{"formula": "Ni2SrAsN", "sg": "#63", "xc": "hybrid DFT (HSE06)", "calculated band-gap energy [eV]": 0.00}
{"formula": "GaRhSc", "sg": "#189", "xc": "DFT (r2SCAN)", "Sc 3d PDOS at E_F (states/eV/Sc atom)": 0.66, "Rh 4d PDOS at E_F (states/eV/Rh atom)": 0.38, "Ga 4s PDOS at E_F (states/eV/Ga atom)": 0.036, "Ga 4p PDOS at E_F (states/eV/Ga atom)": 0.55}